Computed values

1. aurostibite (AuSb₂), DFT-r2SCAN optimised crystal structure: LAK average Fermi velocity 8.05 ×10⁵ m/s
2. bare Ru(0001), reaction [C6H17N2Si]* + Ru(C6H6)(chd) → [C6H17N2Si]Ru(C6H6)* + chd (Ru(C6H6)(chd) = (benzene)(1,3-cyclohexadiene)ruthenium) at a full inhibitor layer of bis(dimethylamino)dimethylsilane (bound by SiMe2(NMe2)2 → SiC6H17N2* + ½ H2; 1.9 per nm²), 1.57 nm² cell: r2SCAN+rVV10 (remark: not checked against measurements) ΔEr for non-interacting reactants going to non-interacting products 2.36 eV
3. gas-phase dissociative electron attachment e⁻ + Hf(OtBu)3 → Hf(OtBu)2 + OtBu⁻: PBE0-D3(BJ)//ωB97X-D3(BJ) (remark: not checked against measurements) thermochemical threshold at 0 K 3.30 eV
4. aqueous conversion of [Ru(C6H15NO3)(H2O)3]³⁺ (octahedral, doublet, ligand bound by 2 alcohol OH and 1 amine N, protonated at alcohol O and coordinated alcohol O ×2) to [Ru(C6H16NO3)(OH)(H2O)4]³⁺ (octahedral, doublet, ligand bound by 1 alcohol OH, protonated at alcohol O ×2, amine N and coordinated alcohol O), balanced by liquid water; ligand, in any protonation state: triethanolamine: ωB97M-V/SMD//B3LYP-D4 with no outer waters (remark: not checked against measurements) standard Gibbs energy change (ΔG°, 25 °C) 37.4 kJ/mol
5. reaction Co(Me-amd)* → Co(CH3NC(CH3)NCH2)* + H* on Co/Si-terminated CoSi(100), Me-amd: N,N'-dimethylacetamidinate: harmonic transition-state theory on rev-vdW-DF2 (remark: this method missed its lab check on barriers; the barrier may be too low, as DFT didn't follow the whole path) log₁₀ of the forward rate constant kf (s⁻¹) at 200 °C 9.3, log₁₀ of the forward rate constant kf (s⁻¹) at 300 °C 10.1, log₁₀ of the forward rate constant kf (s⁻¹) at 400 °C 10.7
6. the gas-phase dissociation Co(C2H4)⁺ → Co⁺ + C2H4: ωB97M-V//ωB97X-D3(BJ) (remark: not checked against measurements) D(0 K) 2.06 eV
7. bare Co(0001) vs. a-SiO₂ (4.1 OH/nm²), initial uptake of HfCl4 after the inhibitor butanal (100 Pa; a layer with a one-molecule gap in each cell wherever it stays), under 10 Pa of precursor: transition-state theory on rev-vdW-DF2//r2SCAN+rVV10 (no better than guessing on published processes) (remark: this method missed its lab check on sticking probabilities; first steps on ideal surfaces, not a film's selectivity; one patch of a glass that a learned potential made; the slab has a lower form; this approach missed its lab check on selectivity; uptake on Co(0001) is rough) decadic logarithm of the uptake rate ratio r(Co(0001))/r(SiO₂) at 150 °C -13.1, decadic logarithm of the uptake rate ratio r(Co(0001))/r(SiO₂) at 250 °C -11.0, decadic logarithm of the uptake rate ratio r(Co(0001))/r(SiO₂) at 350 °C -10.2
8. Nd-doped zinc-blende AlN (33.3% of cations replaced), fully relaxed, single Al₃₂Nd₁₆N₄₈ SQS: r2SCAN+rVV10 average QTAIM atomic charge of Al 2.47 e, average QTAIM atomic charge of Nd 1.81 e, average QTAIM atomic charge of N -2.25 e
9. organosilica glass (SiCOH) with equimolar CH3 and Si (model composition Si₂₂C₂₂O₃₃H₆₆), reaction Si-O + HCl → Si-Cl + H-O of one molecule with one Si-O bond, one typical bond, r = 1.61 Å, θ(Si–O–Si) = 149°, nearest neighbors of attacked Si: 3 O and 1 C, of leaving O: 2 Si: transition-state theory on r2SCAN+rVV10 (remark: not checked against measurements; the glass is a bond-switching model; rough, as the saddle's unstable mode wasn't resolved; no tunnelling or back reaction) log₁₀ A (pre-exponential factor A in s⁻¹, with zero-point correction, 25 °C) 10.6, log10 of the first-order rate constant in s⁻¹ at 400 °C for a molecule adjacent to the bond -2.0, reaction rate per bond at 400 °C in equilibrium with a gas reservoir at 1 bar (log10 of the value in s⁻¹) -5.4, log₁₀ A (pre-exponential factor A in s⁻¹, with zero-point correction, 400 °C) 11.2, log10 of the first-order rate constant in s⁻¹ at 900 °C for a molecule adjacent to the bond 3.8, reaction rate per bond at 900 °C in equilibrium with a gas reservoir at 1 bar (log10 of the value in s⁻¹) -0.8
10. Sn-doped rutile TiO₂ (1 Sn replacing Ti in 8 formula units), coherent (101) epitaxy on SnO₂, film symmetry P1, undistorted rutile basis, one domain at 0 K with the strain frozen: DFT-PBEsol (remark: the same calculation in r2SCAN+rVV10 missed its lab check; for one orientation of the dopants; the cell is polar, so this may be a frozen ferroelectric's response; r2SCAN+rVV10 missed a lab check of how strain shifts anatase's soft mode; undoped rutile TiO2 comes out much too soft) induced polarization along the film normal at E = 1 MV/cm (softer bias polarity) 9.11 μC/cm2, energy-storage density W at 1 MV/cm normal to the film in the softer sense 4.54 J/cm³
11. SiBCN glass (H atomic fraction 8%, model stoichiometry Si₂₈B₂₄N₅₄C₈H₁₀), reaction Si-N + H2 → Si-H + H-N of one molecule with one Si-N bond, attack at the Si of one SiN4 unit, on a typical 1.75 Å bond whose leaving N is linked to 1 B and 2 Si at 109° and 129° to it: r2SCAN on r2SCAN+rVV10 geometries (remark: the same calculation in r2SCAN+rVV10 missed its lab check on reaction energies; the glass is a bond-switching model; other bonds change too; this glass's gap and easiest reactions may be those of defects; the attacked bond doesn't fully break) reaction energy ΔE referenced to the isolated molecule and the bare glass, negative if favorable 2.04 eV
12. Tl-doped SiGe (F-43m, 7.3×10²⁰ cm⁻³, 3.12% of Ge sites substituted), ordered alloy phase, periodic dopants in the neutral charge state, undoped r2SCAN lattice vectors, spin-orbit effects omitted: DFT-r2SCAN (remark: not checked against measurements) VBM position above EF in the charged, jellium-compensated undoped cell with the same hole count 0.295 eV
13. monoclinic HfO₂ (space group P2₁/c), Hf-site Os, M_tot = 1 μ_B at q = +3, M_tot = 2 μ_B at q = +2: DD-r2SCAN + one-dimensional multiphonon theory with HSE06 coupling (remark: the host also self-traps holes; the repulsion is overstated; such values missed their lab check badly, and real capture can be far faster) direct MPE hole capture cross section at 300 K (initial charge +2) 5.1e-23 cm²
14. Ir(CH₂CHCH₂)(CO)* → Ir(CO)* + CH₂CHCH₂* on Si-terminated IrSi(011) (b < a < c): optB88-vdW//rev-vdW-DF2 (remark: the same calculation in rev-vdW-DF2 missed its lab check) forward activation barrier from the adsorbed reactant 0.38 eV
15. S at the Σ19 (331)[1-10] symmetric tilt grain boundary in fcc Cu, interstitial, 0.9 solute atoms per nm²: DFT-r2SCAN minimum S–Cu separation 2.20 Å, Bader charge of the S solute -0.82 e, expansion normal to the boundary relative to the clean boundary 0.14 Å
16. bare RuAl(110) surface, F atom (bonded to Al and Ru of the surface; one of 2 alike) of reacted F2 (split into 2 × F (on Al and Ru)), surface coverage 1.00 nm⁻²: r2SCAN on r2SCAN+rVV10 geometries (remark: other products may be lower) ground-state q_Bader(F) -0.83 e, Bader charge of F with the core hole (hole charge included) -0.11 e, gain in QTAIM electron population of the adsorbate due to the core hole (exaggerates the charge transfer) 0.30